| crystal | case | theory | remark | XPS chemical shift of B 1s vs. B bonded to 3 Cl in BCl₃(g) [eV] |
|---|---|---|---|---|
| hydroxylated w-ZnO(0001) with a bridging OH coverage of 5.6 nm⁻² | B atom (bonded to 3 Cl, and to O of the surface) of intact adsorbed BCl3, adsorbate coverage of 0.92 per nm² | HSE06 ΔSCF on r2SCAN+rVV10 geometries | not checked against measurements; the slab has an unscreened polarization field; at best metastable, as a reacted form is lower; a bond of the surface opens | -4.65 |